Simulation summary

* (11-20) AuSnBi surface (space group P3m1), film thickness 6.3 Å: DFT (r2SCAN) computed band gap 0.00 eV
* (001) Sc2Ta3C4 surface (space group C2/m), film thickness 13.7 Å: hybrid DFT (HSE06) computed band gap 0.00 eV